Calculations on HfNbTi2N2 (space group Pm) with r²SCAN+SOC yield a heat of formation of -1.31 eV per atom.
With r2SCAN meta-GGA, we obtain for Na2NiO2 (space group P-3m1) a heat of formation of -1.12 eV per atom.